Within r2SCAN meta-GGA, Zn substituting for the Ga of a Ga dangling bond with three N back-bonds near the interface of Si$_{3}$N$_{4}$ on the polar faces of GaN (0.6 Å deep in GaN, interface 1, Ga-face (0001) GaN/Si$_{3}$N$_{4}$) (remark: one site in one model; not checked against measurements) is found to have a passivation reaction energy (negative if exothermic) exchanging atoms with hcp Zn and α-Ga (Fermi level at mid-gap of GaN) of 0.32 eV.